{"compound": "hydroxylated α-cristobalite SiO₂(101) (single silanols, 4.9 OH/nm²)", "system": "band of the antisymmetric Si-O stretch of O bonded to two Si (one mode per cell) at the reacting site after the step O-H* + SiMe3(OEt) → O-SiMe2(OEt)* + CH4, lateral cell size 1.6 nm²", "method": "rev-vdW-DF2", "remark": "such values missed their lab check in r2SCAN+rVV10; the product may have lower forms", "harmonic wavenumber [cm-1]": 1153}